zirconium trisulphide [#11], substitutional silver on the zirconium site, with 25% silver / HSE06+D3(BJ) / calculated E_LUMO − E_HOMO: 0.000 eV